First-principles data

The recoil ejection of Ga from the surface of pristine GaP(110) (PKA: Ga with 3 Ga–P bonds to the surface, depth from topmost atom: 0.60 Å, direction: outward normal, cell: 1.25 nm², temperature: 0 K) was studied in r²SCAN, where its pre-kick mean Ga-P bond length to the surface equals 2.31 angstrom, its Bader charge on the kicked Ga atom before the kick equals 0.79 e and its pre-recoil average Bader net charge of the phosphorus atoms bonded to it equals -0.79 e.